{"formula": "transition state 3 of the ScF2(H2O)-OSc(OH)2(H2O) + HF2⁻ reaction in water (Sc–O scission pathway, cluster model of Sc2O3)", "case": "3 further explicit waters, etchant at 1 mol/L, a path on which the metal first binds the new group; at this point: 2 H transfers", "xc": "B3LYP-D4/C-PCM", "Sc-O distance (bond to the leaving group) [Å]": 2.347, "magnitude of the imaginary frequency [cm-1]": 818}
{"formula": "first intermediate on the reaction path for Sc–O cleavage by HF2⁻(aq) in Sc2O3 modeled as the ScCl2(H2O)-OSc(OH)2(H2O) cluster", "case": "3 further explicit waters, etchant at 1 mol/L, a path on which the metal first binds the new group; at this point: with the bond whole and a new group other than water on the metal", "xc": "B3LYP-D4/C-PCM", "Sc-O distance (bond to the leaving group) [Å]": 2.091, "Sc-F distance (new bond) [Å]": 1.935, "angle between the new bond and the bond to the leaving group [degrees]": 93}